r2SCAN molecular dynamics gives the recoil ejection of O from the surface of bare (110) surface of rutile TiO2 (kick 50° from the outward normal at a random open azimuth to the O atom, which has 2 O-Ti bonds to the surface and is outermost, 1.15 nm² cell at 0 K, one trajectory after a recoil of 11.1 eV) a potential energy gain after 7.31 fs of 2.40 eV, a potential energy gain after 17.29 fs of 5.56 eV, a potential energy gain after 34.46 fs of 8.03 eV, a potential energy gain after 59.36 fs of 8.81 eV and a potential energy gain after 83.94 fs of 9.01 eV. r2SCAN on r2SCAN+rVV10 geometries gives a C atom (in C4H10N; bonded to 2 H, N and C; one of 2 alike) of reacted Hf(NEt2)4 (split into C12H30HfN3 (on O) and C4H10N (on Mo)) on Mo(110)-(2×1) with 0.5 ML of O in threefold hollow sites (coverage 0.55 per nm²) (remark: other products may be lower) a Bader effective charge of carbon in the ground state of 0.32 e, a Bader atomic charge q(C) in the core-hole final state, hole charge counted of -0.79 e, an adsorbate's uptake of Bader electrons in response to core ionisation (overstates the charge transfer) of 0.49 and a CLS_max − CLS_min for C 1s over like atoms (initial state) of 0.30 eV. harmonic transition-state theory on optB88-vdW//rev-vdW-DF2 gives the reaction CHNH2* → NH2* + CH* on Al/Ru-terminated RuAl(110) (remark: the same calculation in rev-vdW-DF2 missed its lab check on barriers) a log10 of the rate constant of the forward reaction in s⁻¹ at 200 °C of 9.7, a log10 of the rate constant of the forward reaction in s⁻¹ at 300 °C of 10.4, a log10 of the rate constant of the forward reaction in s⁻¹ at 400 °C of 10.9 and a log10 of the reverse rate constant in s⁻¹ at 300 °C, per site at unit coverages of 3.9. HSE06 on r2SCAN geometries gives an O atom (bonded to 1 In and 2 Ga; 2.95 Å from the defect) (the higher in coupling of 2 such) at an O vacancy holding one H (charge +1; as H on metal; the missing O was bonded to 2 In and 1 Ga; nearest metals Ga at 1.9 Å, In at 2.7 Å, Ga at 3.0 Å, Ga at 3.2 Å and In at 3.2 Å) in a-In-Ga-O (cation ratio In:Ga = 1:2) (remark: such values missed their lab check; a learned potential made the glass) a C_Q(¹⁷O) of 5.94 MHz. DFT-HSE06 gives a complex of a substitutional Zr impurity at the Hf site and a substitutional La impurity at the Hf site in m-HfO2 (charge +1, spin 1, about C1 symmetry, nucleus: O with 1 Zr at 2.09 Å, 2 Hf at 2.11 to 2.25 Å and 1 O at 2.29 Å, 2.29 Å from the atom with the most spin) an isotropic ¹⁷O hyperfine constant A_iso of -27.0 MHz, an anisotropic ¹⁷O hyperfine coupling constant b (A∥ = a + 2b) of -35.0 MHz, a ¹⁷O C_Q of -7.21 MHz, an EFG asymmetry parameter η of 0.22, a net spin within the atom's Voronoi cell of 0.438 electrons and a l = 0 projected spin population in the atom's PAW sphere of 0.010 electrons. PBEsol on HSE06 geometries predicts that a Be interstitial in Si-I (charge +1, spin 1/2, about D3d symmetry, nucleus: Si with 4 Si at 2.35 to 2.36 Å, 5.25 Å from the atom with the most spin, mean of 6 alike) has a net spin within the atom's Voronoi cell of 0.006 electrons. DFT-HSE06 gives a complex of a substitutional C impurity at the N site and a substitutional B impurity at the Si site in sinoite (Si2N2O) (charge -1, spin 1/2, about C1 symmetry, nucleus: C with 1 B at 1.63 Å and 2 Si at 1.81 Å, part of the defect and with the most spin) an isotropic HFCC for ¹³C of 64.6 MHz, a ¹³C anisotropic hyperfine parameter b (A∥ = a + 2b) of 67.1 MHz, a net spin within the atom's Voronoi cell of 0.793 electrons, a l = 0 projected spin population in the atom's PAW sphere of 0.022 electrons and a p contribution to the site's PAW-sphere spin magnetisation of 0.374 electrons. DFT-r2SCAN predicts that the clean Σ9 (221)[1-10] symmetric tilt boundary of fcc Cu (pulled along its normal at 0 K with the lateral lattice held, 40-site bicrystal 2.5 Å across at its narrowest with boundaries 12 Å apart) (remark: not checked against measurements; the boundary gave way in part first, so it may depend much on the loading steps) has a relative change in ideal tensile strength versus bulk loaded along the same direction in the primitive cell of -39.7 %. HSE06 on r2SCAN geometries predicts that an O atom (bonded to 1 In and 2 Ga at 1.84 to 2.09 Å) in amorphous phase of In-Ga-Zn-O with 2:3:1 cation stoichiometry (defect-free, quenched sample 8) (remark: such values missed their lab check; a learned potential made the glass) has a C_Q(¹⁷O) of 5.46 MHz. LAK on r2SCAN geometries predicts that an H atom (of a hydroxyl; nearest O at 0.968 and 2.60 Å; its O has In at 2.15 Å (which has 5 O), In at 2.16 Å (5 O), In at 2.33 Å (6 O)) at interstitial H (charge +1; as a hydroxyl; nearest metals In at 2.7 Å, In at 2.7 Å, In at 2.9 Å, Zn at 3.1 Å and In at 3.1 Å) in amorphous phase of In-Ga-Zn-O with 10:1:1 cation stoichiometry (remark: such values missed their lab check, which had only other elements; a learned potential made the glass) has a ²H C_Q of 0.294 MHz and an EFG asymmetry parameter η of 0.04. PBE0-D3(BJ)/SMD//B3LYP-D4 predicts that the aqueous Hf(OH)3-OHf(OH)3 + F⁻ reaction (Hf–O cleavage, HfO2 cluster model) (6 further explicit waters, etchant at 1 mol/L, a path on which the metal first binds the new group) (remark: this method missed its lab check; the metal has fewer neighbors than in many solids, so may react far more easily than its film; the metal may hold too few waters; ωB97M-V's barriers on metals are below measured ones; forms with a further bridge, which can be much lower, were left out) has a Gibbs free energy barrier at 25 °C (largest rise from the reactants or any preceding minimum) of 50.7 kJ mol⁻¹ and a log₁₀(k_TST/s⁻¹) per bond (25 °C, [etchant] = 1 M) of 3.9. TASK gives HfO2/GaN(0001) interface with a nearby oxygen vacancy (1.9 Å into the amorphous HfO2 from interface 2, the N face, (000-1), of GaN against HfO2, at a site bonded to 2 Hf) (remark: one site in one model; shallow levels aren't counted; a nearby site is lower; a lower state of another sort isn't counted; includes a wider rearrangement of the stack; a lower structure may be missing) a stable charge from the valence band maximum to the conduction band minimum of GaN of 2 e. DFT-HSE06 gives a complex of a substitutional Ti impurity at the Hf site and a substitutional Al impurity at the Hf site in HfZrO4 (Pc) (an ordered alloy, in its lowest form at each charge) (remark: not checked against measurements) a minimum eigenvalue of the elastic dipole tensor P(q = -1), electron chemical potential at the VBM (positive for a defect that expands the host) of -13.3 eV, an intermediate principal double-force moment of the defect (elastic dipole, positive = expansive), charge -1, Fermi level at the top of the valence band of -9.6 eV and an elastic dipole tensor, max. principal value (q = -1, E_F at VBM, > 0 for expansion) of 3.6 eV. r2SCAN+rVV10 gives aniline adsorbed on bare tetragonal SrTiO3(001), SrO-ended (coverage 0.83 per nm², intact) (remark: the real surface's reconstruction is left out) a shortest adsorbate–surface C–Sr distance of 3.00 Å, a shortest adsorbate–surface N–Sr distance of 2.89 Å, a length of the shortest N-H···O H-bond, measured from the adsorbate H atom to the acceptor of 1.62 Å and a largest change in d(N–H) from the free to the adsorbed molecule of 0.063 Å. ωB97M-V/SMD//B3LYP-D4 predicts that the aqueous cleavage of the Ge-O bond of Ge(GeH3)3-OGeH3 (a cluster model of germanium's native oxide) by H2O2 (keeping its O-O bond) (3 further explicit waters, etchant at 1 mol/L, direct path with no adduct) (remark: this method missed its lab check) has a Gibbs free energy of the reactant complex relative to the separated reactants at 25 °C of 16.2 kJ mol⁻¹ and a ΔG(separated reactants → product complex) at 25 °C of 23.7 kJ mol⁻¹. r2SCAN with a full core hole predicts that an O atom (neighbours Zn at 1.93 Å (which has 4 O), Zn at 1.97 Å (4 O), Zn at 2.02 Å (4 O), Zn at 2.05 Å (4 O)) in amorphous Ga-Zn oxide (Ga:Zn = 1:5) (defect-free, quenched sample 2, 1 eV broadening, energy scale calibrated to ZnO's measured peak) (remark: such values missed their lab check; a learned potential made the glass) has a X-ray absorption onset E_onset at the O K edge (0.25 Mb criterion) of 532.32 eV, an O K-edge XAS centroid (528–548 eV) of 538.31 eV, an O K-edge XANES peak energy (peak 1 of 2) of 535.2 eV and a hν at the 2nd of 2 O K-edge absorption maxima of 544.1 eV. RPBE//rev-vdW-DF2 predicts that SiFCH3(ads) → CH3(ads) + SiF(ads) on mixed-terminated (Co/Si) CoSi2(110) has a forward barrier E_a,fwd, referenced to the adsorbed reactant of 0.96 eV. DFT-PBEsol predicts that the band of the antisymmetric N-C stretch of CH3 bonded to N (one mode per cell) at the reacting site after the step SiMe3(NMe2) → SiMe3* + NMe2* on bare GaN(10-10) (1.0 nm² cell) (remark: not checked against measurements; the product may have lower forms; rough, from few k-points) has a per-cell infrared absorption intensity summed over x and y in the surface plane of 110 km/mol. DFT-HSE06 gives a substitutional Hf impurity at the Al site in wurtzite AlN (P63mc) (charge -1, spin 1, about Cs symmetry, nucleus: Al with 4 N at 1.87 to 1.91 Å, 3.35 Å from the atom with the most spin) (remark: the ground state is unsure) a ²⁷Al nuclear quadrupole coupling constant (NQCC) of -3.10 MHz, an EFG asymmetry parameter η of 0.86, a net spin within the atom's Voronoi cell of 0.011 electrons, a l = 0 projected spin population in the atom's PAW sphere of 0.004 electrons, a p contribution to the site's PAW-sphere spin magnetisation of 0.004 electrons and a N_d↑ − N_d↓ in the atom's PAW sphere of 0.001 electrons. BEEF-vdW on rescaled rev-vdW-DF2 geometries predicts that inward diffusion of C at the Al-terminated Al3Ti(110) surface (1.4 C atoms/nm², from its most stable site on the surface to that up to 2.15 Å deep) (remark: not checked against measurements) has an E_a (overall, without ZPE) of 0.54 eV. DFT-HSE06 predicts that V_O with added N near the a-HfO2/a-InGa3Zn2O8 interface (0.2 Å into the amorphous HfO2 from interface 1) (remark: one site in one model) has a distance from the N atom to its nearest bonded neighbor, O, in the +4 charge state of 1.293 Å, an IAO partial charge on N (charge state +4) of 0.09 e and a largest Hirshfeld atomic magnetic moment, on N, in charge state +4 of 0.46 Bohr magnetons. r2SCAN on HSE06 geometries predicts that a substitutional Ir impurity at the Ga site in cubic GaAs (charge +1, spin 1/2, about C3v symmetry, nucleus: Ir with 4 As at 2.38 to 2.40 Å, part of the defect and with the most spin) (remark: transition-metal guests' couplings missed their lab check; sensitive to the k-mesh; the orbital term is left out, and may be large; the isotropic part lacks core polarization; in a test radical the isotropic part was over 25% off the all-electron value) has an anisotropic ¹⁹³Ir hyperfine constant b (A∥ = a + 2b) of 20.4 MHz. PBE0-D3(BJ)//ωB97X-D3(BJ) gives the protolytic elimination of HCl from IrCl3 + N2H4 to form Ir(NH2NH)Cl2 in the gas phase (remark: the same calculation in ωB97M-V missed its lab check on activation energies; strong spin-orbit coupling is left out) an enthalpy of the transition state at 298 K relative to the separated reactants for step 1 of 2 on the triplet pathway of -63.4 kJ mol⁻¹. r2SCAN+rVV10 predicts that the band of the rock of CH2 bonded to C and Ru (mixed with the bend of CH bonded to two C, Pt and Ru; twist of CH2 bonded to C and Ru; the higher in wavenumber of 2 such; one mode per cell) at the reacting site after the step Pt(MeCp)Me3 → C9H15Pt* + H* (Pt(MeCp)Me3 dissociates at a C-H bond of the ring's methyl) on clean (0001) surface of ruthenium (1.0 nm² cell) (remark: not checked against measurements; the product may have lower forms) has an I_IR per cell (E ⊥ surface) of 0.0 km/mol. rev-vdW-DF2 predicts that the saddle point for O migration into the Rh(111) surface (the most weakly bound atom of an adsorbed layer of 14.2 O atoms/nm² (8 per cell), with the others left on the surface, between its most stable site on the surface and that up to 2.15 Å deep) (remark: the saddle leads to a state with a displaced host atom) has an O vib. freq. (fixed host, lower of 2 modes ⊥ to path) of 340 cm⁻¹ and a higher frequency of the two O modes orthogonal to the reaction coordinate in a rigid host of 388 cm⁻¹. r2SCAN with HSE06 band edges predicts that a substitutional Br impurity at the O site in C-type Sc2O3 (remark: this method missed its lab check on levels) has a zero-phonon energy for hole capture at a centre of charge 0 of 4.82 eV, an E_rel (h⁺ capture at q = 0) of 1.00 eV, an average phonon energy for hole capture in charge state 0 of 61 meV, a lower limit on the Huang–Rhys factor for hole capture by a center of charge 0 of 16.5, a classical activation barrier to radiationless hole capture at a centre of charge 0 of 3.63 eV and an emission bandwidth at 300 K for hole capture by a center of charge 0 of 0.64 eV. r2SCAN with half a core hole gives a random O atom in a-In-Ga-O (cation ratio In:Ga = 3:1) (defect-free) (remark: such values missed their lab check; a learned potential made the glass) an O K-edge XAS centroid (528–548 eV, 1 eV broadening, calibrated to the measured ZnO peak, averaged over the 11 O sites bonded to 4 In) of 538.37 eV and a spectral centroid E_c of the O K-edge absorption over 528–548 eV at 1 eV broadening, calibrated using the measured ZnO peak and averaged over the 8 sites with 1 In + 2 Ga coordination of 538.97 eV. DFT-HSE06 gives a complex of an O vacancy and a substitutional Cl impurity at the O site in monoclinic ZrO2 (P21/c) (charge +2, spin 1/2, on the O site with 3 Zr at a mean 2.09 Å and the O site with 3 Zr at a mean 2.09 Å, about C1 symmetry, nucleus: O with 3 Zr at 2.10 to 2.14 Å, 4.71 Å from the atom with the most spin) a ¹⁷O HFC principal value A_ii (lowest in magnitude) of -2.69 MHz, a ¹⁷O A-tensor eigenvalue of intermediate magnitude of -2.75 MHz, a ¹⁷O HFC principal value A_ii (greatest in magnitude) of -12.5 MHz and a core spin-polarisation contribution to A_iso(¹⁷O) of 2.44 MHz. ωB97M-V/SMD//B3LYP-D4 with 12 explicit outer waters gives [Pb(C2H7O7P2)(H2O)4]⁺(aq) (pentagonal pyramidal, singlet, ligand bound by 2 phosphoryl O, protonated at alcohol O and phosphoryl O ×3; ligand, in any protonation state: 1-hydroxyethane-1,1-diphosphonate) a combined IAO charge of all outer-sphere H2O molecules of 0.33 e. TASK gives oxygen vacancy near the HfO2/Ge(001) interface (2.4 Å into the amorphous HfO2 from interface 1, the upper (001) face of Ge against HfO2, at a site bonded to 3 Hf) (remark: one site in one model; shallow levels aren't counted; a lower structure may be missing) a thermodynamically stable charge state across the entire band gap of Ge of 2 e. DD-r2SCAN gives a vacancy of O next to a vacancy of O in alpha-quartz SiO2 (P3221) (net spin 0 μB at charge +2 and 1 μB at charge +1) (remark: one charge is never the lowest (negative U); an unsure charge correction; such values missed their lab check) an emission bandwidth at 0 K for hole capture by a center of charge +1 of 0.69 eV. DFT-r2SCAN gives a native B interstitial in cubic BN (F-43m) (charge -1, Cs but nearly C2v symmetry, atom: the defect's B, with 1 N and 2 B as neighbours) a largest eigenvalue of the on-site force-constant matrix (all other atoms held fixed) of 70.8 eV/Å², an on-site force constant along the intermediate principal axis (all other atoms fixed) of 54.9 eV/Å² and a self-force constant along the softest principal axis with the rest of the lattice frozen of 15.4 eV/Å².